{"formula": "MnB2VO6", "sg": "R-3, no. 148", "case": "+1.12% [11-20]/[1-100] shear strain", "xc": "vdW-DF-C09", "DOS within ~0.2 eV of E_F [states/eV per atom]": 0.433, "spin polarization around the Fermi energy [%]": 100, "largest local magnetic moment (spin contribution) [Bohr magnetons]": 4.063, "strain-induced change in total energy [meV/atom]": 0.346, "tangential stress [GPa]": 1.132}
{"formula": "AlIn2As3", "sg": "P3m1, no. 156", "xc": "GW (G₀W₀@PBE)", "computed lowest direct bandgap [eV]": 0.658}